| formula | system | theory | remark | ΔE of ligand uptake [eV] |
|---|---|---|---|---|
| fluorinated monoclinic ZrO2(-111), with 18.0 F per nm² | reaction Zr(C2H5)2* + F* + Zn(C2H5)2(g) → Zr(C2H5)3* + ZnF(C2H5)(g) at a top Zr atom (originally bonded to 6 F; already out on the surface, 6.4 Å from its lattice site), in a rebuilt form of the surface, 1.33 nm² cell | RPBE//r2SCAN+rVV10 | not checked against measurements; the last uptake includes an O atom's return to its site; the surface has many rebuilt forms, and lower ones may exist; the surface is metastable, as it has a lower form | 0.79 |
| clean Y₂O₃(111) surface of the bixbyite phase | reaction Y* + CF3COOH(g) → Y(CF3COO)* + H* (on O) at a top Y atom (originally bonded to 5 O), 1.94 nm² surface cell | rev-vdW-DF2//r2SCAN+rVV10 | not checked against measurements; a state may be metastable | -2.76 |
| La₂O₃(0001) (hexagonal, bare surface) | reaction La(acnac)* + Hacnac(g) → La(acnac)2* + H* (on O) (acnac = 4-iminopent-2-en-2-olate) at a top La atom (originally bonded to 6 O), 1.20 nm² surface cell | rev-vdW-DF2//r2SCAN+rVV10 | not checked against measurements; crowded by its periodic images | -1.44 |
| fluorinated (110)-oriented rutile SnO₂ with a surface fluorine concentration of 9.3 atoms nm⁻² | reaction Sn* + NH3(g) → Sn(NH3)* at a top Sn atom (originally bonded to 5 O and 1 F), 1.29 nm² surface cell | r2SCAN+rVV10 | not checked against measurements; a state may be metastable; sensitive to the slab's thickness | -1.06 |